Computed values

[r²SCAN] InGaZnO4 in a low-density amorphous state at 5.53 g/cm³, O atom (bonded to 4 In; 3.71 Å from the defect) at an O vacancy (charge +2; the missing O was bonded to 2 In and 1 Zn; nearest metals In at 2.2 Å, In at 2.4 Å, Zn at 2.6 Å, Zn at 3.7 Å and Zn at 3.7 Å) (remark: not checked against measurements; a learned potential made the glass; without the cell's charged background, about 0.2 eV higher per unit of positive charge; with the core hole its sign may differ): O 1s binding energy shift without final-state effects, relative to the O average in the defect-free film = 0.15 eV, initial-state O 1s core-level binding energy shift relative to the same atom in the defect-free structure = 0.24 eV